Calculated properties

restructured clean β-Si<sub>3</sub>N<sub>4</sub>(0001) after N-to-Cl exchange of 0.7 N nm⁻² at 3 Cl per N removed (simulation cell with a 1.50 nm² cross-section parallel to the surface) was studied in rev-vdW-DF2//r2SCAN+rVV10 (remark: a rebuilt layer, which a real surface needn't reach), where its shift of the vacuum level from the unmodified surface (against the potential deep in the slab) equals 0.15 eV. W(CO)6 adsorbed on Si(100)-(2×1), with one H on each dimer atom (coverage 0.85 per nm², intact) was studied in r2SCAN+rVV10, where its shortest nonbonded distance from adsorbate W to surface H equals 3.54 Å.